DFT results

Within HSE06+D3, chalcopyrite BeGeAs2 is found to have a net magnetic moment μ of 0.00 μB per atom.
Within r2SCAN meta-GGA, Cd4 Mg1 Sc3 (I4/mmm, No. 139) is found to have a net magnetic moment μ of 0.00 μB per atom.
Within r2SCAN+rVV10, Al15 As4 Mn1 Sb12 (R3m, No. 160) is found to have a net magnetic moment μ of 0.13 μB per atom.
Ag1 Al1 Au5 (P4/mmm, No. 123) was studied in r2SCAN meta-GGA, where its net magnetic moment μ equals 0.00 μB per atom.
Cd7 Sb32 Sn16 Zn8 Zr1 (P-4, No. 81) was studied in r2SCAN+rVV10 (remark: the magnetic order is undecided), where its net magnetic moment μ equals 0.00 μB per atom.
Within DFT-LDA, UZrC2 (R-3m) is found to have a net magnetic moment μ of 0.00 μB per atom.
Within r2SCAN meta-GGA, B2 Fe6 Ga1 (Immm, No. 71) is found to have a net magnetic moment μ of 1.60 μB per atom.
LuScN2 (R-3m) was studied in r2SCAN meta-GGA, where its net magnetic moment μ equals 0.00 μB per atom.
Al1 Si1 Ti1 (Cmcm, No. 63) was studied in r2SCAN meta-GGA, where its net magnetic moment μ equals 0.00 μB per atom.
Ge1 Sc4 Te4 (C2/m, No. 12) was studied in r2SCAN meta-GGA, where its net magnetic moment μ equals 0.00 μB per atom.
Within r2SCAN+rVV10, Co1 Dy1 Sn1 (Pnma, No. 62) (remark: 4f moments left out) is found to have a net magnetic moment μ of 0.00 μB per atom.
S1 Sc6 Te5 (C2/m, No. 12) was studied in r2SCAN meta-GGA, where its net magnetic moment μ equals 0.00 μB per atom.
CuV5O12 (C2) was studied in r2SCAN meta-GGA (remark: the magnetic order is undecided), where its net magnetic moment μ equals 0.11 μB per atom.
Nb1 O1 (Pm-3m, No. 221) was studied in r2SCAN+rVV10, where its net magnetic moment μ equals 0.00 μB per atom.
Within r2SCAN+rVV10, K2 Pt1 Te2 (Immm, No. 71) is found to have a net magnetic moment μ of 0.00 μB per atom.
Ca2 Ni3 Rh1 (R-3m, No. 166) was studied in DFT (PBEsol), where its net magnetic moment μ equals 0.00 μB per atom.